Computed values

r²SCAN gives a (110)-oriented surface of CsCl-type iron monosilicide (spin polarization neglected) a surface energy per unit area of 1.9 J/m².
r²SCAN+rVV10 gives a (102)-oriented surface of tetragonal KTlHg2Te4 (space group #121) (remark: perhaps lowered by a distortion) a surface energy per unit area of 0.2 J/m².
r²SCAN gives a (021)-oriented surface of orthorhombic VCr2C (space group #63) (spin polarization neglected) a surface energy per unit area of 3.2 J/m².
r²SCAN gives a (11-20)-oriented surface of rhombohedral Hf3TaSb4 (space group #146) a surface energy per unit area of 1.2 J/m².
r²SCAN predicts that a (211)-oriented surface of cubic Ni9Rh4In3 (space group #215) has a surface energy per unit area of 1.8 J/m².
r²SCAN predicts that a (001)-oriented surface of orthorhombic Zr3RuO (space group #63) has a surface energy per unit area of 1.7 J/m².
r²SCAN predicts that a (102)-oriented surface of orthorhombic YFe5P3 (space group #62) has a surface energy per unit area of 1.6 J/m².
r²SCAN+U predicts that a (201)-oriented surface of monoclinic Cu2NiCl6 (space group #12) has a surface energy per unit area of 0.0 J/m².
r²SCAN predicts that a (111)-oriented surface of cubic TiAg7 (space group #225) has a surface energy per unit area of 0.9 J/m².
r²SCAN gives a (321)-oriented surface of cubic ZrTa3Mn4 (space group #229) (spin polarization neglected) a surface energy per unit area of 3.2 J/m².
r²SCAN gives a (001)-oriented surface of orthorhombic V9InSn2 (space group #63) a surface energy per unit area of 1.8 J/m².
r²SCAN+rVV10 gives a (210)-oriented surface of orthorhombic BiHfCl7 (space group #26) a surface energy per unit area of 0.1 J/m².